We ran HSE06 on a Si dangling bond (backed by three Si, a centre of the Pb family) near the interface of SiO2 on Si0.75Ge0.25(110) strained to Si (0.9 Å into the Si0.75Ge0.25 from interface 1, total charge +1, reaction: Si-H + H on an anion → bare Si + H2) (remark: one path at one site in one model; this method missed its lab check) and found that its initial state (IS) energy with the zero set at the noninteracting neutral dangling bond, gas-phase H2 and Si0.75Ge0.25 valence-band-edge hole is -0.24 eV, its activated-complex energy relative to an isolated uncharged dangling bond, H2 in vacuum and a hole at the Si0.75Ge0.25 valence-band top is 0.56 eV and its final-state energy EFS measured from the separated neutral dangling bond, gas-phase H2 and hole at the top of the Si0.75Ge0.25 valence band is 0.18 eV.